PBEsol gives In3B2As5 (R3m) an elastic modulus C44 of 27.99 GPa, a ν_VRH of 0.298, an empirically predicted hardness H_V of 4.848 GPa, a polycrystalline P-wave velocity of 4.473 km/s, a shear sound speed (polycrystalline) of 2.397 km/s and a Debye temperature from elastic constants of 284.4 K.
CHGNet 0.3.0 (machine-learned potential) gives GaVF₆ (#148) an elastic modulus C44 of 44.19 GPa, a ν_VRH of 0.099, a polycrystalline P-wave velocity of 3.956 km/s, a shear sound speed (polycrystalline) of 2.639 km/s and a Debye temperature from elastic constants of 365.8 K.
PBEsol predicts that Ga₇As₂Sb₅ (#160) has an elastic modulus C44 of 29.39 GPa, a ν_VRH of 0.258, an empirically predicted hardness H_V of 4.815 GPa, a polycrystalline P-wave velocity of 4.212 km/s, a shear sound speed (polycrystalline) of 2.407 km/s and a Debye temperature from elastic constants of 265.9 K.
PBEsol gives GaHg₂AgTe₄ (#121) an elastic modulus C44 of 22.32 GPa, a highest Γ-point phonon frequency of the simulation cell of 191.8 cm-1, a ν_VRH of 0.343, a polycrystalline P-wave velocity of 3.071 km/s, a shear sound speed (polycrystalline) of 1.500 km/s and a Debye temperature from elastic constants of 157.8 K.